First-principles data

tetragonal La2RuAgC in P4/mmm, neutral La_Ru center, 30-atom simulation cell / DFT (PBEsol) / density of states within about 0.4 eV of the Fermi energy 0.658 states/eV per atom
tetragonal Nb4NiP in P4/mcc, neutral P_Ni center, 24-atom simulation cell / DFT-LDA / density of states within about 0.4 eV of the Fermi energy 0.808 states/eV per atom
infinite-layer SrCuO2 in P4/mmm, Rh_Sr center, substitution level 1/8 / DFT (PBEsol) / substitution energy 6.2 eV
tetragonal nickel monoboride in I41/amd, (110) slab, 5.2 Å thin film / r2SCAN meta-GGA / surface energy γ 1.7 J/m²
monoclinic Ni3Te2Se4 in C2/m / HSE03 / calculated energy gap 0.0 eV
La2CoCuO6 in R-3, (11-20) surface, 8.2 Å film / r²SCAN+rVV10 (remark: doubtful) / VBM depth below vacuum 5.6 eV
tetragonal ZrTiAs in I4/mmm, (100) slab, 3.7 Å thin film / r2SCAN meta-GGA / density of states within about 0.2 eV of the Fermi energy 1.414 states/eV per atom
Li2CaGe in Fm-3m / r2SCAN meta-GGA / atomic volume 18 A^3/atom
L12 NbRh3, Sb_Nb center, 11.1% Sb doping / r2SCAN meta-GGA / cell length a 3.873 angstrom / average of the 12 shortest interatomic distances from the doping site 2.776 angstrom / relative variation of the volume per atom 0.545 %
tetragonal VW3Cr4 in P4/mmm, (110) slab, 10.5 Å thin film / DFT (PBEsol) / surface energy γ 3.5 J/m²
InAlGa2P2Sb2 in P1 / PBEsol+D3(BJ) / hole effective mass (harmonic mean over directions) 0.144 mₑ
tetragonal Ta4NbC4 in I4/m, (001) slab, 4.4 Å thin film / DFT (PBEsol) / surface energy γ 2.3 J/m²
Ag3Cu7 in Pmmm / r2SCAN meta-GGA / enthalpy of formation 0.1 eV atom⁻¹
tetragonal aluminum nitride in P42/mnm, (110) slab, 13.1 Å thin film / r2SCAN meta-GGA / VBM depth below vacuum 5.8 eV [expt.: AlN (P63mc): ionisation energy = 9.5 eV (air-exposed epitaxial film, unchanged after sputter and anneal, synchrotron ARUPS)]
hexagonal calcium ruthenium trioxide in P6322 / N12 / K_0 117 GPa
famatinite-type Cu3SbSe4, As_Cu center (site 1 of 2), substitution level 1/12 / HISS / density of states within about 0.4 eV of the Fermi energy 0.204 states/eV per atom
orthorhombic Hf3CoGe2 in Pnma, (100) slab, 15.8 Å thin film / HSEsol / work function 4.3 eV
monoclinic Sc3Cu2Al7 in C2/m / DFT-LDA / density of states within about 0.4 eV of the Fermi energy 0.418 states/eV per atom
AcAt3 in P63/m, (0001) surface, 7.4 Å film / SCAN+rVV10 (remark: doubtful: it includes the strain energy of another functional's geometry) / surface energy γ 0.4 J/m²
BaBi3 in Pm-3m, (311) surface, 6.1 Å film / DFT (PBEsol) / work function 3.3 eV
rhombohedral Al2B4N5P in R3, ultrathin sheet, 2 monolayers / HSE06+D3 / cleavage energy E_cl 0.4 J/m²
orthorhombic Y2S2Se in Immm, (010) slab, 10.7 Å thin film / r2SCAN meta-GGA / conduction band minimum below the vacuum level 3.6 eV
monoclinic Cu2Ge3O8 in C2/m, (100) slab, 14.4 Å thin film / r2SCAN meta-GGA (remark: not the ground state) / VBM depth below vacuum 6.1 eV
CoCr2Te4 in C2/m, (110) surface, 11.2 Å film / r2SCAN meta-GGA / work function 5.0 eV
orthorhombic BaRh2Cd in Pmmn / HSE06 hybrid DFT / density of states within about 0.4 eV of the Fermi energy 0.540 states/eV per atom
trigonal Y3SeS2 in P-3m1, neutral S_i center, 24-atom cell, chemical potentials of the pure elements / HSE06 hybrid DFT (remark: doubtful: it includes the strain energy of another functional's geometry) / formation energy 1.1 eV
hexagonal ZrIrSn in P-62c, Pt_Ir center (10-fold site), substitution level 1/12 / vdW-DF-cx (remark: doubtful: it includes the strain energy of another functional's geometry) / substitution energy -0.5 eV
rhombohedral SrRuIr2Ga4 in R-3m / DFT-LDA / density of states within about 0.4 eV of the Fermi energy 0.410 states/eV per atom
hexagonal La2AuZnSi2 in P-6m2, (11-20) slab, 4.3 Å thin film / r2SCAN meta-GGA / surface energy γ 1.2 J/m²
trigonal La3CuAl3Si2 in P31m, Sb_Si center, substitution level 1/6 / SOGGA / substitution energy -0.3 eV
monoclinic CuInTeS in Cc / DFT (PBEsol) / atomic volume 25 A^3/atom
cubic Zr2AgS4 in Fd-3m, Cl_S center, substitution level 1/32 / r²SCAN-L (remark: doubtful: it includes the strain energy of another functional's geometry) / substitution energy 0.2 eV